Computed values

Pr$_2$Zr$_2$O$_5$S$_2$ (I4/mmm, #139), at 2.5 GPa by HSE06 => calculated E$_g$ 2.94 eV
BaLa$_2$Hg$_4$ (Immm, #71), in the BaSr$_2$Hg$_4$ lattice by AM05 => N(E) within ~0.2 eV of E$_F$ 1.129 states/eV per atom